Calculations on the Zr-Cr-Ir compound ZrCrIr6 [#123] with DFT (LDA) yield a formation energy per atom of -0.44 eV atom⁻¹.

Calculations on the Co-Rh-Ni compound Co4RhNi [#187] with DFT (LDA) yield a formation energy per atom of 0.06 eV atom⁻¹.

With DFT (r2SCAN), we obtain for the cadmium tin bromide CdSnBr6 [#143] a formation energy per atom of -0.90 eV atom⁻¹.

Calculations on Hf2Rh2Zn [Immm] with LAK (remark: doubtful: it includes the strain energy of another functional's geometry) yield a formation energy per atom of -0.67 eV atom⁻¹.